Calculated properties

Crystal	Space group	System	Method	Remark	E_surf [J m-2]
As1 Fe1 K1 (100)	No. 129	5.8 Å film	DFT (PBEsol)	-	0.59
Mo1 O6 Sc2 (001)	No. 136	18.5 Å film	hybrid DFT (HSE06)	-	1.37
Ge1 O6 Si1 Sn1 (11-20)	No. 149	9.6 Å film	r2SCAN+rVV10	doubtful: it includes the strain energy of another functional's geometry	1.91
Mg5LaAg4	P4/mmm	(101) surface, 9.7 Å film	DFT (LDA)	doubtful: it includes the strain energy of another functional's geometry	1.14
rock-salt strontium monosulfide (110)	-	4.2 Å film	vdW-DF	-	0.84
Ag4 Ca5 Zn1 (101)	No. 123	10.7 Å film	DFT (r2SCAN)	-	0.86
Ag4 Al1 (110)	No. 87	9.0 Å film	EAM (force field)	-	1.13
B6 Mo1 Zr2 (10-10)	No. 191	18.6 Å film	SevenNet-0 (machine-learned potential)	-	2.52
wolframite nickel tungsten oxide (010)	-	16.9 Å film	DFT (PBEsol)	not the ground state	1.14
Co2 Hf3 Rh1 (101)	No. 123	11.9 Å film	hybrid DFT (HSE06)	doubtful: it includes the strain energy of another functional's geometry	2.36
plutonium dodecaboride (001)	No. 225	11.1 Å film	DFT (LDA)	doubtful: it includes the strain energy of another functional's geometry	4.18
Pb5S3Se2	C2/m	(100) surface, 12.2 Å film	PET-OMat-S (machine-learned potential)	-	0.35
GdScGe	I4/mmm	(001) surface, 15.5 Å film	DFT (PBEsol)	-	0.89
Au1 Na1 Se2 (010)	No. 14	12.5 Å film	vdW-DF-cx	doubtful: it includes the strain energy of another functional's geometry	0.85
Al1 Ca1 Ga2 Mg1 (100)	No. 119	10.6 Å film	DFT (PBEsol)	-	1.04
Pt1 V11 (001)	No. 71	6.2 Å film	PET-OMAD-S (machine-learned potential)	-	2.91